Simulation summary

Y$_{2}$Ni$_{2}$Ga$_{3}$ (C2/m, monoclinic) | r²SCAN | near-Fermi-level density of states (DOS, window half-width ≈ 0.2 eV): 0.684 states/eV per atom
Mn$_{2}$Rh$_{5}$Cu (I4/mmm, tetragonal) | r²SCAN (remark: not the ground state; doubtful: it includes the strain energy of another functional's geometry) | enthalpy of formation: -0.14 eV/atom